DFT results

When TiNb5Sb2 (P-4m2) is calculated with SG4, the heat of formation is -0.39 eV per atom.

When NbCuNi6 (#65) (-1% equibiaxial strain in (001)) is calculated with r2SCAN, the V/N is 11.3 Å3/atom.

We ran r2SCAN on CaMnRhP2 (#119) and found that its V/N is 15.4 Å3/atom.

We ran HSE06 on PdIn (#221) (+2.25% strain along [111], no Poisson relaxation) and found that its wavenumber of the lowest-lying optical phonon at the Brillouin zone centre (negative if imaginary) is 117.2 cm⁻¹.

We ran PBEsol on Ga3NO3 (#166) and found that its wavenumber of the lowest-lying optical phonon at the Brillouin zone centre (negative if imaginary) is 79.24 cm⁻¹, its lattice thermal conductivity (κxx + κyy + κzz)/3 at 300 K is 16.30 W m⁻¹ K⁻¹, its lattice thermal conductivity κ⊥ (normal to c) at 300 K is 15.86 W m⁻¹ K⁻¹, its lattice thermal conductivity κL along c at 300 K is 17.19 W m⁻¹ K⁻¹ and its directionally averaged lattice thermal conductivity at 300 K without isotope scattering is 16.46 W m⁻¹ K⁻¹.

We ran PET-OMat-S (machine-learned potential) on Ga4Se3S5 (P1) (+1.2% biaxial strain in the (001) plane) and found that its V/N is 25.8 Å3/atom.

When Pt2RhAl (#123) is calculated with r²SCAN+rVV10, the heat of formation is -0.65 eV per atom.

We ran r2SCAN on Pb3Sn2S4Se (#160) (-1.6% equibiaxial strain in (0001)) and found that its strain-induced change in total energy is 4.178 meV atom⁻¹ and its average in-plane stress (tensile positive) is -1.452 GPa.

When PbZn3Hg2S5Se (#8) is calculated with r²SCAN+rVV10 (remark: doubtful), the directionally averaged hole effective mass (harmonic mean) is 0.637 m_0.

We ran PBEsol on La2AsTe (#166) (+1% equibiaxial strain in (11-20)) (remark: without LO-TO splitting) and found that its highest Γ-point phonon frequency is 173 cm⁻¹.

We ran PBEsol on NbZr2Zn3 (#123) and found that its V/N is 17.1 Å3/atom.

We ran PBEsol on NiZnGa (#47) and found that its wavenumber of the lowest-lying optical phonon at the Brillouin zone centre (negative if imaginary) is 103.2 cm⁻¹.